Calculated properties

When the reaction AsH2* + H* → AsH* + H2(g) (elimination from an adsorbed fragment; the group's H leaves with the other site's H) at two bonded surface atoms (Si-AsH2 and Si-H) on otherwise hydrogen-covered (110) surface of silicon (cell area 1.25 nm²) is calculated with HSE06-D3(BJ)//r2SCAN+rVV10 (remark: not checked against measurements), the reaction energy (to the separated products, at the best site found) is 1.44 eV.

We ran vdW-DF2 on SO2 adsorbed on bare Rh(111) (coverage 1.01 per nm², intact) and found that its min. d(S–Rh), adsorbate S to surface Rh is 2.33 Å.